Simulation summary

restructured hydroxylated hexagonal La2O3(0001) carrying OH, following ligand exchange of 2.5 OH nm⁻² for F (simulation cell with a 1.20 nm² cross-section parallel to the surface) was studied in r2SCAN+rVV10 (remark: from a provisional projection), where its mean ICOHP per F-La bond, added F with 3 La neighbors equals -2.69 eV and its ICOBI_avg (F–La) for added F with 3 F–La bonds equals 0.30.